Simulation summary

PBEsol run on ScInAlN3 in P3m1, ε_[11-20] = +1.5%, uniaxial finished: hole effective mass mh* harmonically averaged over directions = 0.755 m₀, energy difference ΔE with respect to the unstrained lattice = 2.383 meV atom⁻¹, uniaxial stress (tension positive) = 4.686 GPa
PW91+U run on calcium metatantalate (CaTa2O6) in P42/mnm finished: hole effective mass mh* harmonically averaged over directions = 2.658 m₀
PBE run on Ti2Pt2SiGe in P-4m2, +0.8% biaxial strain in the (001) plane finished: hole effective mass mh* harmonically averaged over directions = 0.688 m₀, energy difference ΔE with respect to the unstrained lattice = 1.227 meV atom⁻¹, average in-plane stress (tensile positive) = 1.472 GPa
r2SCAN run on ordered AlAs0.25Sb0.75 in P-43m finished: hole effective mass mh* harmonically averaged over directions = 0.208 m₀, arithmetic mean of the Voigt and Reuss shear moduli = 35.01 GPa, E_VRH = 87.85 GPa, C11 = 92.34 GPa, C12 = 43.36 GPa